- planar-constrained hexagonal h-Al₀.₆₇Sc₀.₃₃N with 8.33% of the cations replaced by B, film constrained in plane to the (0001) net of the wurtzite phase, equibiaxial strain -1%, alloy modeled by one Al₂₈Sc₁₆B₄N₄₈ SQS: r2SCAN+rVV10 average QTAIM atomic charge of Al 2.51 e, average QTAIM atomic charge of Sc 1.86 e, average QTAIM atomic charge of B 2.26 e, average QTAIM atomic charge of N -2.27 e
- halite-type Al₀.₈₃Sc₀.₁₇N with gallium replacing 8.33% of the host cations, stress-free, Al₃₆Sc₈Ga₄N₄₈ SQS supercell, one configuration: r2SCAN+rVV10 average QTAIM atomic charge of Al 2.53 e, average QTAIM atomic charge of Sc 1.90 e, average QTAIM atomic charge of Ga 1.76 e, average QTAIM atomic charge of N -2.36 e
- halite-type Al₀.₆₇Sc₀.₃₃N with indium replacing 4.17% of the host cations, stress-free, Al₃₀Sc₁₆In₂N₄₈ SQS supercell, one configuration: r2SCAN+rVV10 average QTAIM atomic charge of Al 2.52 e, average QTAIM atomic charge of Sc 1.90 e, average QTAIM atomic charge of In 1.69 e, average QTAIM atomic charge of N -2.28 e
- zinc blende Al0.83Sc0.17N with Y on 8.33% of the cation sites, stress-free, one quasi-random Al36Sc8Y4N48 cell: r2SCAN+rVV10 average QTAIM atomic charge of Al 2.48 e, average QTAIM atomic charge of Sc 1.86 e, average QTAIM atomic charge of Y 1.95 e, average QTAIM atomic charge of N -2.33 e
- sphalerite-type Al₀.₇₅Sc₀.₂₅N with 18.8% Mg occupancy of the cation sites and a compensating vacancy fraction of 6.25% on the N sites, stress-free, Al₂₇Sc₁₂Mg₉N₄₅ SQS supercell, one configuration: r2SCAN+rVV10 average QTAIM atomic charge of Al 2.46 e, average QTAIM atomic charge of Sc 1.86 e, average QTAIM atomic charge of Mg 1.65 e, average QTAIM atomic charge of N -2.31 e
- AlN (wurtzite), Zn content 16.7% and Ti content 16.7% of cation sites, (0001) film, +1% epitaxial strain, one Al₃₂Zn₈Ti₈N₄₈ SQS supercell: r2SCAN+rVV10 average QTAIM atomic charge of Al 2.50 e, average QTAIM atomic charge of Zn 1.11 e, average QTAIM atomic charge of Ti 2.04 e, average QTAIM atomic charge of N -2.19 e
- AlN (wurtzite), Zn content 12.5% and Si content 12.5% of cation sites, stress-free, Al₃₆Zn₆Si₆N₄₈ SQS supercell, one configuration: r2SCAN+rVV10 average QTAIM atomic charge of Al 2.50 e, average QTAIM atomic charge of Si 3.15 e, average QTAIM atomic charge of Zn 1.11 e, average QTAIM atomic charge of N -2.41 e
- wurtzite Al0.75Sc0.25N with Ga on 8.33% of the cation sites, (0001) film at -2% biaxial strain, one quasi-random Al32Sc12Ga4N48 cell: r2SCAN+rVV10 average QTAIM atomic charge of Al 2.50 e, average QTAIM atomic charge of Ga 1.64 e, average QTAIM atomic charge of Sc 1.87 e, average QTAIM atomic charge of N -2.27 e
- wurtzite AlN with Y on 8.33% of the cation sites, (0001) film at +2% biaxial strain, one quasi-random Al44Y4N48 cell: r2SCAN+rVV10 average QTAIM atomic charge of Al 2.49 e, average QTAIM atomic charge of Y 1.99 e, average QTAIM atomic charge of N -2.45 e
- rocksalt (RS) Al₀.₆₇Sc₀.₃₃N supercell with 6.25 substitutional Zn atoms per 100 cation sites and 2.08 compensating vacancies per 100 N sites, stress-free, Al₂₉Sc₁₆Zn₃N₄₇ SQS supercell, one configuration: r2SCAN+rVV10 average QTAIM atomic charge of Al 2.52 e, average QTAIM atomic charge of Sc 1.89 e, average QTAIM atomic charge of Zn 1.09 e, average QTAIM atomic charge of N -2.27 e
- AlN (wurtzite), Ca content 8.33% and Ti content 8.33% of cation sites, (0001) film, -2% epitaxial strain, one Al₄₀Ca₄Ti₄N₄₈ SQS supercell: r2SCAN+rVV10 average QTAIM atomic charge of Al 2.50 e, average QTAIM atomic charge of Ca 1.42 e, average QTAIM atomic charge of Ti 2.04 e, average QTAIM atomic charge of N -2.37 e
- AlN (wurtzite), Mg content 25% and Ti content 25% of cation sites, stress-free, Al₂₄Mg₁₂Ti₁₂N₄₈ SQS supercell, one configuration: r2SCAN+rVV10 average QTAIM atomic charge of Al 2.50 e, average QTAIM atomic charge of Mg 1.70 e, average QTAIM atomic charge of Ti 2.03 e, average QTAIM atomic charge of N -2.18 e
- Zn,O-codoped wurtzite AlN with 8.33% of the cation sites occupied by Zn and 8.33% of the anion sites by O, stress-free, Al₄₄Zn₄N₄₄O₄ SQS supercell, one configuration: r2SCAN+rVV10 average QTAIM atomic charge of Al 2.50 e, average QTAIM atomic charge of Zn 1.12 e, average QTAIM atomic charge of N -2.45 e, average QTAIM atomic charge of O -1.70 e
- antipolar orthorhombic (Pbca) ZrO2 with Al on 3.12% of the cation sites, Ga on 3.12% of the cation sites and compensating vacancies on 1.56% of the O sites, stress-free, one quasi-random Zr30AlGaO63 cell: r2SCAN+rVV10 average QTAIM atomic charge of Al 2.59 e, average QTAIM atomic charge of Zr 2.69 e, average QTAIM atomic charge of Ga 2.00 e, average QTAIM atomic charge of O -1.35 e
- antipolar Pbca phase of Hf₀.₅Zr₀.₅O₂ with Al substituted on 6.25% of the cation sites and 1.56% of the O sites vacant for charge compensation, film constrained in plane to the (001) net of the polar phase, biaxially strained by -3%, own lowest-energy orientation, alloy modeled by one Hf₁₅Zr₁₅Al₂O₆₃ SQS: r2SCAN+rVV10 average QTAIM atomic charge of Al 2.59 e, average QTAIM atomic charge of Hf 2.72 e, average QTAIM atomic charge of Zr 2.68 e, average QTAIM atomic charge of O -1.37 e
- rocksalt (RS) Al₀.₇₅Sc₀.₂₅N supercell with 6.25 substitutional Be atoms per 100 cation sites and 2.08 compensating vacancies per 100 N sites, stress-free, Al₃₃Sc₁₂Be₃N₄₇ SQS supercell, one configuration: r2SCAN+rVV10 average QTAIM atomic charge of Al 2.52 e, average QTAIM atomic charge of Sc 1.89 e, average QTAIM atomic charge of Be 1.73 e, average QTAIM atomic charge of N -2.37 e
- ZrO₂ (polar orthorhombic, Pca2_1) co-doped with Al on 6.25% and Sc on 6.25% of cation sites, with charge-compensating vacancies on 3.12% of the O sublattice, stress-free, Zr₂₈Al₂Sc₂O₆₂ SQS supercell, one configuration: r2SCAN+rVV10 (remark: a more distorted form of the stress-free polar phase is lower) average QTAIM atomic charge of Al 2.58 e, average QTAIM atomic charge of Zr 2.68 e, average QTAIM atomic charge of Sc 2.13 e, average QTAIM atomic charge of O -1.36 e
- yttrium-doped wurtzite Al₀.₆₇Sc₀.₃₃N (8.33% of cation sites), (0001) film, -2% epitaxial strain, one Al₂₈Sc₁₆Y₄N₄₈ SQS supercell: r2SCAN+rVV10 average QTAIM atomic charge of Al 2.49 e, average QTAIM atomic charge of Sc 1.87 e, average QTAIM atomic charge of Y 1.95 e, average QTAIM atomic charge of N -2.24 e
- zb-Al₀.₆₇Sc₀.₃₃N supercell whose cation sublattice is 4.17% magnesium and whose anion sublattice is 4.17% oxygen, stress-free, Al₃₀Sc₁₆Mg₂N₄₆O₂ SQS supercell, one configuration: r2SCAN+rVV10 average QTAIM atomic charge of Al 2.48 e, average QTAIM atomic charge of Sc 1.87 e, average QTAIM atomic charge of Mg 1.69 e, average QTAIM atomic charge of N -2.27 e, average QTAIM atomic charge of O -1.59 e
- zinc blende Al0.67Sc0.33N with Ca on 4.17% of the cation sites and O on 4.17% of the anion sites, stress-free, one quasi-random Al30Sc16Ca2N46O2 cell: r2SCAN+rVV10 average QTAIM atomic charge of Al 2.48 e, average QTAIM atomic charge of Sc 1.87 e, average QTAIM atomic charge of Ca 1.43 e, average QTAIM atomic charge of N -2.26 e, average QTAIM atomic charge of O -1.53 e
- planar-constrained hexagonal h-Al₀.₈₃Sc₀.₁₇N with 8.33% of the cations replaced by Gd, stress-free, Al₃₆Sc₈Gd₄N₄₈ SQS supercell, one configuration: r2SCAN+rVV10 average QTAIM atomic charge of Al 2.51 e, average QTAIM atomic charge of Gd 1.84 e, average QTAIM atomic charge of Sc 1.88 e, average QTAIM atomic charge of N -2.35 e
- planar-constrained hexagonal h-AlN with 16.7% of the cations replaced by Mg and 16.7% by Ti, stress-free, Al₃₂Mg₈Ti₈N₄₈ SQS supercell, one configuration: r2SCAN+rVV10 average QTAIM atomic charge of Al 2.52 e, average QTAIM atomic charge of Mg 1.71 e, average QTAIM atomic charge of Ti 2.06 e, average QTAIM atomic charge of N -2.31 e
- planar-constrained hexagonal h-AlN with 8.33% of the cations replaced by Ca and 8.33% by Si, film constrained in plane to the (0001) net of the wurtzite phase, equibiaxial strain 0%, alloy modeled by one Al₄₀Ca₄Si₄N₄₈ SQS: r2SCAN+rVV10 average QTAIM atomic charge of Al 2.52 e, average QTAIM atomic charge of Ca 1.34 e, average QTAIM atomic charge of Si 3.17 e, average QTAIM atomic charge of N -2.48 e
- halite-type AlN with scandium replacing 33.3% of the host cations, stress-free, Al₃₂Sc₁₆N₄₈ SQS supercell, one configuration: r2SCAN+rVV10 average QTAIM atomic charge of Al 2.52 e, average QTAIM atomic charge of Sc 1.89 e, average QTAIM atomic charge of N -2.31 e